First-principles data

Calculations on TiW$_{2}$NiB$_{3}$ (titanium tungsten nickel boride) [C2/m] with r²SCAN+rVV10 yield a ρ of 11.80 g/cc, an energy relative to competing phases of 35 meV atom⁻¹, an E$_{coh}$ of 7.14 eV/atom and a density of states at the Fermi energy of 0.41 per eV per atom.

With r2SCAN, we obtain for KBaAlF$_{6}$ (potassium barium aluminum fluoride) [P3m1] an atomic volume of 13.6 Å³ per atom.